{"compound": "ordered Ge₀.₅Si₀.₅O₂", "space_group": "C2", "method": "r²SCAN", "shear modulus [GPa]": 34, "Young's modulus [GPa]": 81}
{"compound": "Sr4Mg2RuO4", "space_group": "I4/mmm", "method": "r²SCAN+rVV10", "shear modulus [GPa]": 55, "Young's modulus [GPa]": 138}
{"compound": "Sc2Ta3Hg2C4", "space_group": "P-3m1", "method": "r²SCAN", "shear modulus [GPa]": 69, "Young's modulus [GPa]": 180}
{"compound": "Cu₅O₄(O₂)", "space_group": "P1̄", "method": "r²SCAN+U+rVV10", "shear modulus [GPa]": 53, "Young's modulus [GPa]": 141}
{"compound": "Ba₂ScWO₆", "space_group": "Fm3̄m", "method": "r²SCAN", "shear modulus [GPa]": 93, "Young's modulus [GPa]": 234}
{"compound": "MgPdTeO6", "space_group": "P321", "method": "r²SCAN", "shear modulus [GPa]": 99, "Young's modulus [GPa]": 249}
{"compound": "Ru3Be", "space_group": "R-3m", "method": "r²SCAN", "shear modulus [GPa]": 96, "Young's modulus [GPa]": 255}
{"compound": "PbPtTe", "space_group": "P213", "method": "GGA-PBEsol", "shear modulus [GPa]": 40, "Young's modulus [GPa]": 105}
{"compound": "MgRhSn₂", "space_group": "C2/m", "method": "r²SCAN", "shear modulus [GPa]": 41, "Young's modulus [GPa]": 106}
{"compound": "ordered Cs₀.₅Li₀.₅Sn", "space_group": "P6₃/mmc", "method": "r²SCAN+rVV10", "shear modulus [GPa]": 8, "Young's modulus [GPa]": 19}
{"compound": "MgZn2Mo2O9", "space_group": "P21/m", "method": "r²SCAN", "shear modulus [GPa]": 31, "Young's modulus [GPa]": 77}
{"compound": "Ni₅Ta₃O₁₂", "space_group": "Cc", "method": "r²SCAN+U", "shear modulus [GPa]": 78, "Young's modulus [GPa]": 205}
{"compound": "Ni₄Si₇P", "space_group": "P4̄3m", "method": "r²SCAN", "shear modulus [GPa]": 42, "Young's modulus [GPa]": 115}
{"compound": "Sc₂Ti₃C₄", "space_group": "C2/m", "method": "r²SCAN", "shear modulus [GPa]": 118, "Young's modulus [GPa]": 285}
{"compound": "NiCu₇Al₆", "space_group": "R3̄m", "method": "r²SCAN", "shear modulus [GPa]": 58, "Young's modulus [GPa]": 153}
{"compound": "YCu₆O₈Cl", "space_group": "Fm3̄m", "method": "r²SCAN", "shear modulus [GPa]": 55, "Young's modulus [GPa]": 147}
{"compound": "CdSb₂O₆", "space_group": "P312", "method": "r²SCAN", "shear modulus [GPa]": 62, "Young's modulus [GPa]": 163}
{"compound": "ordered Cd₀.₅Zn₀.₅Ga₂Se₂S₂", "space_group": "P4̄2m", "method": "r²SCAN", "shear modulus [GPa]": 25, "Young's modulus [GPa]": 63}
{"compound": "KPdAs₂", "space_group": "P2/m", "method": "r²SCAN+rVV10", "shear modulus [GPa]": 16, "Young's modulus [GPa]": 42}
{"compound": "MoTeO₆", "space_group": "P2₁/c", "method": "r²SCAN", "shear modulus [GPa]": 85, "Young's modulus [GPa]": 189}
{"compound": "Ba₇Bi₃", "space_group": "I4/mmm", "method": "r²SCAN+rVV10", "shear modulus [GPa]": 13, "Young's modulus [GPa]": 33}
{"compound": "Ti2CuZnGe2", "space_group": "Pmn21", "method": "r²SCAN", "shear modulus [GPa]": 63, "Young's modulus [GPa]": 164}
{"compound": "ordered Hg₀.₅Cd₀.₅P₂", "space_group": "Pc", "method": "r²SCAN+rVV10", "shear modulus [GPa]": 31, "Young's modulus [GPa]": 80}
{"compound": "Gd3Si6N11", "space_group": "P4bm", "method": "r²SCAN", "shear modulus [GPa]": 104, "Young's modulus [GPa]": 256}